Computed values

crystal  space group  system  method  remark  result
PbPd₂  #194  +1% isotropic strain within the (0001) plane  EAM (force field)  -  strain energy 2.259 meV per atom; average in-plane stress (tensile positive) 1.822 GPa
Ge4Si7C  P3m1  +1.5% biaxial strain in the (0001) plane  HISS  -  strain energy 6.104 meV per atom; average in-plane stress (tensile positive) 3.336 GPa
C6H6N2O4S  Cc  +1.5% shear strain between [001] and [010]  MACE-MPA-0+D3(BJ) (machine-learned potential)  doubtful: it relaxed to a cell whose proportions differ from the given one's by over 8%  strain energy 0.036 meV per atom; shear stress 0.063 GPa
S₃Ti  #11  +1.5% shear, axes [010] and [001]  MACE-MPA-0+D3(BJ) (machine-learned potential)  doubtful  strain energy 0.316 meV per atom; shear stress 0.393 GPa
HgLaSSb  #166  -2.4% isotropic strain within the (0001) plane  r²SCAN  -  strain energy 13.26 meV per atom; average in-plane stress (tensile positive) -3.038 GPa
Ge2STe  R3m  +0.75% biaxial strain in the (0001) plane  GGA-PBEsol  -  strain energy 0.788 meV per atom; average in-plane stress (tensile positive) 0.840 GPa
Ag₂CdS₂SeSnTe  #8  [010] axis strained uniaxially by -1.2%  SOGGA  -  strain energy 0.516 meV per atom; uniaxial stress (tension positive) -0.483 GPa
rhombohedral MoS₂  -  +6.75% shear, axes [112̄0] and [0001]  r2SCAN+rVV10  -  strain energy 4.040 meV per atom; shear stress 1.028 GPa